Calculated properties

* an interstitial O2 molecule in amorphous InGaZnO4 (cooled at 270 K/ps), at a site beside a void where it rests at charge 0 as a triplet O2 molecule, with O bonded to In at 2.60 Å, and O bonded to Zn at 2.37 Å: HISS (remark: a learned potential made the glass; not checked against measurements, and a related check on crystals missed; one site in one model) (0/2−) transition level below the conduction band 1.30 eV, (0/−) acceptor level below the conduction band 1.56 eV, (−/2−) double acceptor level below the conduction band 1.04 eV
* F on O's site in amorphous Ga2O3, at an O site originally bonded to Ga at 1.83 Å, Ga at 1.91 Å, Ga at 1.92 Å: DD-PBE0 (remark: a learned potential made the glass; not checked against measurements; one site in one model; the ion has left its site, so it's more like an interstitial near a neutral vacancy) (+/−) transition level below the conduction band 0.67 eV